Q: What does r2SCAN meta-GGA give for Pt2InSn in Pmmn, No. 59?
A: The bulk modulus B is 138 GPa.

Q: What does r2SCAN meta-GGA give for RuRh4Pt4 in I4/mmm?
A: The calculated band gap in the presence of spin-orbit coupling is 0.00 eV.

Task: estimate the r2SCAN+rVV10 result for C6H6BrClKNO3S in P21/c.
Answer: in-plane electron mass 2.5 m_e, me* (DOS) 3.3 m_e, NC (300 K) 1.5e+20 cm⁻³, E_CB2 − E_CB1 0.02 eV, valence band DOS mass 22 m_e and effective DOS Nv (T = 300 K) 2.5e+21 cm⁻³

Task: estimate the r2SCAN+rVV10 shifted to the HSE06 gap result for InCmSe2 in R-3m.
Answer: static index of refraction (electronic only) 2.99, high-frequency dielectric constant 8.95, refractive index n (λ = 589 nm) 3.55, optical birefringence (λ → ∞) 0.082, refractive-index anisotropy at 589 nm 0.168 and direct optical absorption onset E_onset at 1 μm⁻¹ 2.02 eV

Task: estimate the r2SCAN meta-GGA result for Sc4MgCu in P4/mmm.
Answer: C11 115 GPa, C12 25.8 GPa, C13 46.3 GPa, C33 75.7 GPa, C44 50.3 GPa and C66 29.1 GPa

Q: What does r2SCAN+rVV10 give for Ba2CdUS6 in C2/m, No. 12?
A: The ΔE_hull is 17 meV atom⁻¹, the cohesive energy Ec is 4.75 eV/atom, the mass density is 5.21 g cm⁻³ and the formation energy with SOC is -1.743 eV/atom.

Task: estimate the r2SCAN+rVV10 result for CsCuTcBr6 in P312, No. 149.
Answer: basal-plane hole effective mass 37 m_e

Q: What does r2SCAN meta-GGA give for Sr2Pt3Zn4Sn in P-4m2, No. 115?
A: The D(EF) with spin-orbit interaction is 0.31 per eV per atom.

Task: estimate the r2SCAN+rVV10 result for C4H6HgN8 in I41/a.
Answer: me* (DOS) 0.82 m_e, NC (300 K) 1.8e+19 cm⁻³, E_CB2 − E_CB1 0.12 eV, hole effective mass 4.3 m_e, valence band DOS mass 9.7 m_e and effective DOS Nv (T = 300 K) 7.6e+20 cm⁻³

Task: estimate the r2SCAN shifted to the HSE06 gap result for Na3Cd2SbS6 in C2/m, No. 12.
Answer: static index of refraction (electronic only) 2.39, high-frequency dielectric constant 5.73, refractive index n (λ = 589 nm) 2.64, optical birefringence (λ → ∞) 0.112, refractive-index anisotropy at 589 nm 0.170 and direct optical absorption onset E_onset at 1 μm⁻¹ 1.95 eV

Task: estimate the r2SCAN meta-GGA result for Y2CuAuSi2 in P-6m2, No. 187 (remark: metallic, and in good metals electrons carry most of the heat).
Answer: Pugh ratio (K/G) 1.96, longitudinal acoustic velocity 5.02 km s⁻¹, shear wave velocity 2.76 km s⁻¹, average elastic wave velocity vm 3.08 km s⁻¹, Debye temperature 339 K and glass limit of κ_lat 0.80 W m-1 K-1

Task: estimate the r2SCAN meta-GGA result for EuNiIn4 in Cmcm, No. 63.
Answer: volume dependence of the magnetic moment, ∂ln m/∂ln V 0.03 and inverse volume compressibility 61.4 GPa

Q: What does r2SCAN meta-GGA give for Sc2Ni3Al5 in Cmc21, No. 36?
A: The enthalpy of formation is -0.6 eV/atom.

Task: estimate the r2SCAN+rVV10 result for ScTa2S6 in C2/m.
Answer: imaginary part of the dielectric constant due to interband transitions at 0.5 eV 5.3, imaginary part of the dielectric constant due to interband transitions at 0.75 eV 1.0, imaginary part of the dielectric constant due to interband transitions at 1 eV 1.9, imaginary part of the dielectric constant due to interband transitions at 1.25 eV 1.7, imaginary part of the dielectric constant due to interband transitions at 1.5 eV 2.3 and imaginary part of the dielectric constant due to interband transitions at 2 eV 7.1

Q: What does r2SCAN meta-GGA give for CaAg(SeO3)2 in C2/c?
A: The ΔE to next VB (same spin) is 0.01 eV.

Q: What does r2SCAN meta-GGA give for chalcopyrite AgAlS2 in I-42d, No. 122?
A: The electron effective mass is 0.25 m_e.